DFT results

formula; symmetry; case; theory; remark; result
ordered Ga₂.₅Al₀.₅NSb₂; P3m1; at the lattice parameters of Ga₅AlN₂As₄; HSE06 hybrid DFT; -; density of states within about 0.4 eV of the Fermi level 0.107 states/eV per atom
Sn3Ge5Se8; Cm; -; DFT (PBEsol); -; volume 23.4 Å³ per atom
La2Ni4CuSi3; P-4m2; -1.5% biaxial strain in the (110) plane; LDA+SOC; -; theoretical band gap 0.00 eV
BaMgAu; P-62m; -; SevenNet-0 (machine-learned potential); "doubtful: it relaxed to a cell whose proportions differ from the given one's by over 8%; without LO-TO splitting"; highest zone-center phonon 162 cm⁻¹
Ag6Si2O7; P2/c; -; r2SCAN meta-GGA; doubtful: the cell may not be fully relaxed; "onset of strong absorption (10 per μm) 2.178 eV; reflectance at 589 nm 19.05 %; extinction coefficient at 589 nm 0.431"
IAtCl₂; P-1; -; r²SCAN+D4; doubtful; electron effective mass 0.87 electron masses
Au₂Ag₂Sn; C2/c; -; HSEsol; -; theoretical band gap 0.00 eV
LaPd; Pnma; -; PBEsol+SOC; -; density of states within about 0.2 eV of the Fermi level 0.707 states/eV per atom